hexagonal ZrCuGa [P63/mmc] | DFT (PBEsol) | density of states within about 0.2 eV of the Fermi level 0.791 states/eV per atom
Ti2WPt3 [P3m1], at 6 GPa | DFT (PBEsol) (remark: doubtful: the average over energy may be far from the value at the Fermi level itself, and can even change the other way) | density of states within about 0.2 eV of the Fermi level 1.088 states/eV per atom
tetragonal TiPbSe [P4/nmm] | BEEF-vdW | density of states within about 0.2 eV of the Fermi level 0.725 states/eV per atom
cubic Ti7Te [Fm-3m], at 9 GPa | LDA (VWN) | density of states within about 0.2 eV of the Fermi level 1.302 states/eV per atom
tetragonal TiMnCo6 [P4/mmm], (001) plane strained biaxially by +1.5%, remaining dimensions unchanged | DFT (PBEsol) (remark: doubtful) | density of states within about 0.2 eV of the Fermi level 1.112 states/eV per atom | spin polarisation near the Fermi level -44.16 % | largest spin moment on one atom 2.177 μB | energy relative to the unstrained cell 3.585 meV/atom | mean in-plane stress, positive in tension 3.808 GPa
cubic ZrPdAuTl [F-43m] | TM | density of states within about 0.2 eV of the Fermi level 0.415 states/eV per atom | mean Fermi velocity 6.011 10⁵ m/s
orthorhombic Pt5Au [Cmmm] | hybrid DFT (HSE06) | density of states within about 0.2 eV of the Fermi level 0.779 states/eV per atom
Ta4RuAu [P4/mmm] | DFT (PBEsol) | density of states within about 0.2 eV of the Fermi level 0.959 states/eV per atom
cubic NbRh2 [Fd-3m] | rSCAN | density of states within about 0.2 eV of the Fermi level 1.403 states/eV per atom
orthorhombic CaCoRh4P2 [Immm], same cell size and shape as SrCoRh4P2 | DFT (PBEsol) | density of states within about 0.2 eV of the Fermi level 0.627 states/eV per atom
tetragonal CuCdGe2As4 [I-4], (001) plane strained biaxially by +1.2% | WC (remark: doubtful: the average over energy may be far from the value at the Fermi level itself, and can even change the other way) | density of states within about 0.2 eV of the Fermi level 0.472 states/eV per atom
Ti3Sn [Pm-3m] | r2SCAN+SOC | density of states within about 0.2 eV of the Fermi level 1.227 states/eV per atom